Calculated properties

W2SnMoS8 [Pmm2] by PBE+D3(BJ) -> cell volume per atom 18.6 Å³ per atom
CNNb₄ [P2₁/m] by PET-OMAD-S (machine-learned potential) -> cell volume per atom 13.6 Å³ per atom